Computed values

Crystal & Symmetry & Case & Theory & Remark & Result \\
\hline
Cu7Al & P-6m2 & - & LDA & doubtful & density of states within about 0.2 eV of the Fermi energy 0.231 states/eV per atom \\
Mg-Pt-Zn compound MgPt6Zn & No. 225 & - & LDA & doubtful & density of states within about 0.2 eV of the Fermi energy 0.866 states/eV per atom \\
ZrTi2N (zirconium titanium nitride) & No. 65 & - & OFR2 & - & density of states within about 0.2 eV of the Fermi energy 0.446 states/eV per atom; average Fermi velocity 3.600 10⁵ m/s \\
Ag-Ga compound Ag6Ga & No. 12 & - & r²SCAN & - & density of states within about 0.2 eV of the Fermi energy 0.269 states/eV per atom \\
BaRh3B2 (barium rhodium boride) & No. 191 & (0001) in-plane biaxial strain of -2% & optB88-vdW & - & density of states within about 0.2 eV of the Fermi energy 0.459 states/eV per atom; strain-induced change in total energy 13.19 meV per atom; average of the two in-plane principal stresses (tension taken as positive) -6.609 GPa \\
Ca-Ni-Sn compound CaNiSn & No. 129 & at the lattice parameters of CaNiGe & PBEsol & - & density of states within about 0.2 eV of the Fermi energy 0.688 states/eV per atom \\
W-Pt compound WPt & No. 51 & at the lattice parameters of VPt & LDA & doubtful: the average over energy may be far from the value at the Fermi level itself, and can even change the other way & density of states within about 0.2 eV of the Fermi energy 0.583 states/eV per atom \\
Ca3AlN (calcium aluminum nitride) & No. 221 & - & HSE06 & - & density of states within about 0.2 eV of the Fermi energy 0.517 states/eV per atom \\
Co-Ni-Cu-Ga compound CoNiCuGa2 & No. 156 & - & LAK & - & density of states within about 0.2 eV of the Fermi energy 0.623 states/eV per atom \\
Ca2CuO3 (dicalcium cuprate) & No. 71 & (100)-plane biaxial strain: +2%, cell clamped out of plane & HSE06 & - & density of states within about 0.2 eV of the Fermi energy 0.090 states/eV per atom; strain-induced change in total energy 11.40 meV per atom; average of the two in-plane principal stresses (tension taken as positive) 6.965 GPa \\
TaNbGe (tantalum niobium germanide) & No. 69 & - & WC & - & density of states within about 0.2 eV of the Fermi energy 0.650 states/eV per atom \\
Hf-Nb-Ru-Cu compound HfNbRuCu & No. 47 & - & WC & - & density of states within about 0.2 eV of the Fermi energy 0.619 states/eV per atom; average Fermi velocity 4.515 10⁵ m/s; direction-averaged Drude plasma frequency 4.959 eV; direction-averaged resistivity scaling figure of merit (ρ0λ) 10.55 10⁻¹⁶ Ω m² \\
V2ZrS2Se4 & No. 5 & - & HSE06 & - & density of states within about 0.2 eV of the Fermi energy 0.214 states/eV per atom; spin polarization P close to the Fermi level 56.87 %; max. atomic spin moment ms 1.621 Bohr magnetons \\
Y3NiAg2 & P4/mmm & - & PBEsol & - & density of states within about 0.2 eV of the Fermi energy 0.734 states/eV per atom; Hill-averaged shear modulus GH 30.66 GPa; E_Hill 81.62 GPa; stiffness matrix element C11 118.4 GPa; stiffness matrix element C12 58.25 GPa; stiffness matrix element C13 63.79 GPa \\
CaYPd4Ga2 & P-6m2 & - & TM & - & density of states within about 0.2 eV of the Fermi energy 0.523 states/eV per atom \\
YTaC2 & R-3m & - & LDA (VWN) & - & density of states within about 0.2 eV of the Fermi energy 0.175 states/eV per atom; average Fermi velocity 5.111 10⁵ m/s \\